P-6m2 WN(10-12) on I41/a BaWO4(001) by r2SCAN+rVV10 with HSE06 band edges (remark: this method failed a lab check: a barrier's change between two metals on one substrate) => Schottky barrier height for electrons 1.71 eV, Schottky barrier height for holes 4.50 eV
monoclinic Ta2Se3(10-1)/wurtz-stannite AgCd2GaS4(100) by r2SCAN+rVV10 (remark: this method failed a lab check: work of separation) => work of separation W_sep 0.344 J m⁻²